GeReS2Se2 in P3m1 by LDA → net magnetization 0.1 μ_B/atom
cubic Ta2MoGa in Fm-3m, no. 225 by PBEsol → crystal density 13.41 g/cm³, average nearest-neighbor distance 2.768 Å, cell length a 6.393 Å, average Ga-site bond length (8 nearest neighbors) 2.768 Å